Crystal, Symmetry, System, Theory, Remark, Defect formation enthalpy ΔHf [eV]
TaNb2MoS8, Pmm2, "neutral Nb interstitial, 24-atom cell, from the pure elements", r2SCAN+D3(BJ), -, -2.59
intermetallic ScZrCu10, Pmmm, "V_Cu⁰ defect (site 4 of 5), 24-atom simulation cell, with respect to the elemental phases", r2SCAN, -, 1.25
scandium aluminum niobium oxide Sc2AlNbO7, Cm, "V_O⁰ defect (site 2 of 5), 33-atom simulation cell, with respect to the elemental phases", HSE06, -, 6.48
intermetallic HfTi2In, P4/mmm, "Hf_In⁰ defect, 32-atom simulation cell, with respect to the elemental phases", MACE-MPA-0 (machine-learned potential), -, 0.75
zirconium indium germanide Zr4InGe, P4/mcc, "V_Zr⁰ defect, 24-atom simulation cell, with respect to the elemental phases", PBEsol, -, 3.26
YbRu2Si2, I4/mmm, "neutral Ru vacancy, 25-atom cell, from the pure elements", BEEF-vdW, -, 2.58
intermetallic RhNi, I4_1/amd, "V_Rh⁰ defect, 36-atom supercell, Rh-rich conditions", PBEsol, -, 2.02
lanthanum platinum silver germanide La2Pt3AgGe4, P-4m2, "V_Pt⁰ defect (4-fold site), 30-atom simulation cell, with respect to the elemental phases", PBEsol, -, 1.90
hafnium titanium carbide Hf2Ti6C5, Cm, "V_C⁰ defect (site 1 of 4), 26-atom simulation cell, with respect to the elemental phases", r2SCAN+SOC, doubtful: it includes the strain energy of another functional's geometry, 3.27
In5AsSb4, C2/m, "V_Sb⁰ defect (site 2 of 2), 30-atom simulation cell, with respect to the elemental phases", SOGGA, doubtful: it includes the strain energy of another functional's geometry, 0.79
strontium copper germanide Sr3Cu2Ge3, Cmcm, "Ge_i⁰ defect, 32-atom simulation cell, with respect to the elemental phases", PET-MAD-S 1.6 (machine-learned potential), -, 0.08
Y3PtAu2In3, P31m, "neutral Y-on-In antisite, 27-atom cell, from the pure elements", r2SCAN, -, 0.46